First-principles data

r2SCAN+rVV10 predicts that XeF₂ adsorbed on the clean NiSi(010) surface, indexed in the Pnma setting with b shortest (coverage 0.89 per nm², reacted: split into Xe (on Ni) and 2 × F (on Si), 2 Xe-F bonds opened) (remark: the thin slab distorts; the surface is metastable, as it has a lower form) has a shortest interfacial Xe-Ni bond, adsorbate Xe to substrate Ni of 2.91 Å and a shortest interfacial F-Si bond, adsorbate F to substrate Si of 1.61 Å.